r²SCAN+rVV10 predicts that I4mm Pb2ZrTiO6(110) [perovskite (100)] on Fd-3m Ge(100) has a work of interfacial separation of 0.943 J m-2, a shortest interatomic distance across the interface of 1.90 angstrom and an interface dipole potential of -1.63 eV. r²SCAN+rVV10 gives a rhombohedral InSe(0001)/Bi2Te3(0001) stack a work of interfacial separation of 0.216 J m-2, a shortest interatomic distance across the interface of 3.57 angstrom and an interface dipole potential of 0.0101 eV. r²SCAN+rVV10 predicts that a TeO2(110)/Bi2Te2Se(0001) stack has a work of interfacial separation of 0.185 J m-2, a shortest interatomic distance across the interface of 3.24 angstrom and an interface dipole potential of -0.0124 eV. r²SCAN+rVV10 predicts that a BaZnOS(110)/RbIO3(11-20) stack has a work of interfacial separation of 0.797 J m-2, a shortest interatomic distance across the interface of 1.97 angstrom and an interface dipole potential of 0.192 eV. r²SCAN+rVV10 predicts that a hexagonal La(0001)/Sb2Te3(0001) stack (remark: this method failed a lab check: work of separation) has a work of interfacial separation of 1.98 J m-2. r²SCAN+rVV10 gives Pnma Ca2Si(011) on I-42d CuGaS2(110) a work of interfacial separation of 1.58 J m-2, a shortest interatomic distance across the interface of 2.37 angstrom and an interface dipole potential of -2.50 eV. r²SCAN+rVV10 gives a GeS(001)/ferroelectric orthorhombic HfO2(110) stack, lattice match 2 a work of interfacial separation of 1.22 J m-2, a shortest interatomic distance across the interface of 1.85 angstrom and an interface dipole potential of 0.902 eV. r²SCAN+rVV10 predicts that P4/nmm ZrS(001) on Im-3m Li(100) has a work of interfacial separation of 0.849 J m-2, a shortest interatomic distance across the interface of 2.49 angstrom and a Φ(ZrS) − Φ(Li) of 0.423 eV.